DFT results

| compound | symmetry | functional | volume [Å³ per atom] |
|---|---|---|---|
| FeVSbO6 | #102 | r²SCAN+U+rVV10 | 10.6 |
| chalcopyrite BeSnAs2 | - | HSEsol | 21.6 |